With r²SCAN, we obtain for MoTi (space group Cmmm, orthorhombic) a plasma energy of 5.08 eV, a root mean square (RMS) electron velocity on the Fermi surface of 3.79 ×10⁵ m/s, a ρλ of 7.79 ×10⁻¹⁶ Ω m², a plasma frequency along the direction where it is lowest of 3.73 eV, a largest intraband plasma frequency of 5.65 eV and a resistivity–mean free path product along the best axis of 6.43 ×10⁻¹⁶ Ω m².
Calculations on Sr2ZnSbAs (space group Cmc21) with HSE06 yield a calculated lowest direct bandgap of 1.37 eV, a calculated band gap including spin-orbit coupling of 0.63 eV and a calculated min. direct gap (incl. SOC) of 1.31 eV.
Calculations on CuGdOSe (space group P4/nmm, tetragonal) with r²SCAN yield an O 2p PDOS per atom integrated over occupied states of 4.8, an occupied O 2p band center relative to the valence band maximum of -4.06 eV, a Se 4p PDOS per atom integrated over occupied states of 4.9 and an occupied Se 4p band center relative to the valence band maximum of -3.68 eV.
With r²SCAN, we obtain for Al₅PtIrLa (space group Imm2, orthorhombic) a La 5d PDOS per atom integrated over occupied states of 2.1, a barycentre of the filled part of the La 5d band referenced to the Fermi energy of -2.45 eV, a La 4f PDOS per atom integrated over occupied states of 0.2, a barycentre of the filled part of the La 4f band referenced to the Fermi energy of -1.55 eV, an Ir 5d PDOS per atom integrated over occupied states of 8.2 and a barycentre of the filled part of the Ir 5d band referenced to the Fermi energy of -3.28 eV.
Calculations on the 193Ir Mössbauer parameters of IrCoTiMg (space group F4̄3m, cubic) with r²SCAN yield an Ir Mössbauer isomer shift with respect to iridium metal of 1.51 mm/s.
Calculations on Ga₂In₃ (space group P4/mbm, tetragonal) with r²SCAN yield a modulus of elasticity in shear of 6.9 GPa, a tensile modulus of 19.7 GPa, a lateral contraction ratio ν of 0.43, a mass per unit volume of 6.88 g/cm³, a bulk modulus of elasticity of 45.4 GPa and an elastic anisotropy (universal index) of 0.59.
Calculations on KCe2Br8 (space group P-1) with r2SCAN+U yield a volume of 31 Å^3/atom.
Calculations on FeMnF₅ (space group C2/c, monoclinic) with r2SCAN+U shifted to the HSE06 gap yield a calculated E_onset − E_g of 0.10 eV, a threshold energy for direct absorption of 10 per micrometer of 4.16 eV, an α_dir(589 nm) of 0.00 per μm and an ideal solar cell efficiency η (thickness L = 0.5 μm, direct absorption) of 7.1 %.
Calculations on Sc₈P₃Te₃Se (space group R3̄m, rhombohedral) with r²SCAN yield an absorption cross section per unit volume of a small sphere in water from 400 to 700 nm of 15 μm²/μm³ and an absorption cross section per unit volume of a small sphere in water from 700 to 1350 nm of 11 μm²/μm³.
With r2SCAN+rVV10, we obtain for PdCs₂BrCl₃ (space group Amm2, orthorhombic) an enthalpy of formation of -1.6 eV atom⁻¹.
Calculations on AmCuRa₂O₆ (space group I4/mmm, tetragonal) with r2SCAN shifted to the HSE06 gap yield a n_o(589 nm) of 3.32 and a refractive index at 589 nm for light polarized along c of 2.51.
With r²SCAN, we obtain for BiLiB₂O₅ (space group C2/c, monoclinic) a r2SCAN-calculated gap in the absence of spin-orbit effects of 3.99 eV.